DFT results

compound	space group	method	formation energy [eV per atom]
triclinic Ti3Cu3Li5GeO12	P-1	r2SCAN+U	-2.4